Calculated properties

Q: What does HSE06 ΔSCF on r²SCAN+rVV10 geometries give for a C atom (bonded to 3 C and Ru; one of 2 alike) of intact adsorbed Ru(EtCp)2 on amorphous HfO2 with 6.7 F atoms/nm² (coverage = 0.84/nm2) (remark: not checked against measurements; one small patch, and a learned potential made the glass; the surface is metastable, as it has a lower form)?
A: The core-level C 1s binding-energy shift (relative to C bonded to 3 C and Ru in gaseous Ru(EtCp)2) is 0.26 eV.